First-principles data

Crystal & System & Theory & Remark & Result \\
\hline
a-GaZnO (Ga:Zn = 5:1) & O atom (neighbours Ga at 1.88 Å (which has 3 O), Ga at 1.91 Å (4 O), Ga at 2.04 Å (4 O); 2.8 Å from the defect) at an O vacancy holding one H (charge 0; as H on metal; the missing O was bonded to 2 Ga and 1 Zn; nearest metals Ga at 1.8 Å, Zn at 2.0 Å, Ga at 2.2 Å, Ga at 2.6 Å and Ga at 2.8 Å) & HSE06 on r2SCAN geometries & a learned potential made the glass; it may ionize in a larger cell; this form is never the stable one in HSE06 & local s spin magnetization inside the PAW sphere 0.015 electrons; p spin population ρ$_p$ inside the atom's PAW sphere 0.065 electrons \\
a-In–Ga–Zn–O with cation ratio In:Ga:Zn = 3:1:2 & O atom (neighbours Ga at 1.86 Å (which has 4 O), Ga at 1.88 Å (4 O), Ga at 1.89 Å (3 O); 3.09 Å from the defect) at an O vacancy with one H 3.6 Å away (charge 0; as H on metal; the missing O was bonded to 3 In and 1 Ga; the metals nearest to the vacant site are Zn at 1.7 Å, Ga at 1.8 Å, In at 2.5 Å, Zn at 2.9 Å and Zn at 3.5 Å) & HSE06 on r2SCAN geometries & a learned potential made the glass; this form is never the stable one in HSE06 & local s spin magnetization inside the PAW sphere 0.007 electrons; p spin population ρ$_p$ inside the atom's PAW sphere 0.042 electrons \\
glassy Ga$_2$O$_3$ & O atom (neighbours Ga at 1.89 Å (which has 3 O), Ga at 1.91 Å (4 O), Ga at 1.92 Å (4 O); 3.58 Å from the defect) at an O vacancy holding one H (charge 0; as H on metal; the missing O was bonded to 4 Ga; nearest metals Ga at 1.7 Å, Ga at 2.2 Å, Ga at 2.2 Å, Ga at 2.3 Å and Ga at 3.4 Å) & r²SCAN & a learned potential made the glass; this form is never the stable one in HSE06 & local s spin magnetization inside the PAW sphere 0.010 electrons; p spin population ρ$_p$ inside the atom's PAW sphere 0.055 electrons \\
amorphous InGaZnO$_4$ quenched at 270 K/ps & H atom (neighbours In at 1.88 Å (which has 5 O), Ga at 2.08 Å (3 O), In at 2.32 Å (3 O); nearest O at 2.72 and 2.74 Å) at an O vacancy holding one H (charge 0; as H on metal; the missing O was bonded to 2 In and 1 Ga; nearest metals In at 2.0 Å, In at 2.1 Å, Ga at 2.2 Å, Ga at 3.4 Å and In at 3.5 Å) & r²SCAN & a learned potential made the glass; the structure isn't a minimum in HSE06; this form is never the stable one in HSE06 & local s spin magnetization inside the PAW sphere 0.047 electrons \\